First-principles data

formula, symmetry, method, result
Ti3V3Ir2, R32, DFT (r2SCAN), abs(m_spin) on V (SOC) 0.71 Bohr magnetons
monoclinic NiTlNa2O4, P2/m, r²SCAN+U, abs(m_spin) on Ni (SOC) 1.11 Bohr magnetons
hexagonal HgPdGd, P-62m, DFT (r2SCAN), abs(m_spin) on Gd (SOC) 7.10 Bohr magnetons; net spin magnetisation including spin-orbit coupling 7.36 μB per formula unit
monoclinic PuLi5O6, C2/m, DFT (r2SCAN), abs(m_spin) on Pu (SOC) 1.05 Bohr magnetons; net spin magnetisation including spin-orbit coupling 0.97 μB per formula unit
monoclinic PuZnF5, C2/c, DFT (r2SCAN), abs(m_spin) on Pu (SOC) 4.20 Bohr magnetons
tetragonal CuPtCo, P4/nmm, DFT (r2SCAN), abs(m_spin) on Co (SOC) 2.10 Bohr magnetons; abs(m_spin) on Pt (SOC) 0.20 Bohr magnetons; net spin magnetisation including spin-orbit coupling 2.17 μB per formula unit
orthorhombic HfCoNa2F8, Cmmm, r²SCAN+U, abs(m_spin) on Co (SOC) 2.55 Bohr magnetons; net spin magnetisation including spin-orbit coupling 3.00 μB per formula unit
monoclinic PuBr4 (plutonium(IV) bromide), C2/c, r²SCAN+rVV10, abs(m_spin) on Pu (SOC) 3.79 Bohr magnetons; net spin magnetisation including spin-orbit coupling 3.86 μB per formula unit
monoclinic PtRb4O4, C2/m, DFT (r2SCAN), abs(m_spin) on Pt (SOC) 0.59 Bohr magnetons
monoclinic Ga20Ni11U4, C2/m, DFT (r2SCAN), abs(m_spin) on U (SOC) 2.00 Bohr magnetons
tetragonal Pt3CrLa2As4, P-4m2, DFT (r2SCAN), abs(m_spin) on Cr (SOC) 3.50 Bohr magnetons
tetragonal AmOAt, P4/nmm, r²SCAN+rVV10, abs(m_spin) on Am (SOC) 5.28 Bohr magnetons; net spin magnetisation including spin-orbit coupling 5.87 μB per formula unit
monoclinic Fe2PoCl8, C2/m, r²SCAN+U+rVV10, abs(m_spin) on Fe (SOC) 3.42 Bohr magnetons
Sr2HgOsO6, R3, DFT (r2SCAN), abs(m_spin) on Os (SOC) 0.65 Bohr magnetons
monoclinic NpPO4, P21/c, DFT (r2SCAN), abs(m_spin) on Np (SOC) 3.40 Bohr magnetons
orthorhombic Pt6Ni2LaCaB2, Cmmm, DFT (r2SCAN), abs(m_spin) on Ni (SOC) 0.40 Bohr magnetons
orthorhombic Pt4Rh3, Immm, DFT (r2SCAN), abs(m_spin) on Pt (SOC) 0.23 Bohr magnetons; net spin magnetisation including spin-orbit coupling 2.24 μB per formula unit
trigonal Ra3Cm2MoO9, P-3m1, DFT (r2SCAN), magnitude of the Cm spin magnetic moment with spin-orbit coupling 5.98 Bohr magnetons
tetragonal Sn4Mn, I4/mmm, DFT (r2SCAN), abs(m_spin) on Mn (SOC) 3.74 Bohr magnetons; net spin magnetisation including spin-orbit coupling 3.45 μB per formula unit
triclinic Fe3MnBi4O12, P1, r²SCAN+U, abs(m_spin) on Mn (SOC) 3.25 Bohr magnetons; abs(m_spin) on Fe (SOC) 3.88 Bohr magnetons; net spin magnetisation including spin-orbit coupling 1.00 μB per formula unit
rhombohedral Co2HfThH6, R-3m, DFT (r2SCAN), abs(m_spin) on Co (SOC) 1.06 Bohr magnetons; net spin magnetisation including spin-orbit coupling 2.00 μB per formula unit
SrReF6, Fm-3m, DFT (r2SCAN), abs(m_spin) on Re (SOC) 1.45 Bohr magnetons
MgRhPuO6, P-31c, DFT (r2SCAN), abs(m_spin) on Pu (SOC) 1.16 Bohr magnetons
hexagonal SnMn, P63/mmc, DFT (r2SCAN), abs(m_spin) on Mn (SOC) 3.61 Bohr magnetons; abs(m_spin) on Sn (SOC) 0.22 Bohr magnetons; net spin magnetisation including spin-orbit coupling 3.26 μB per formula unit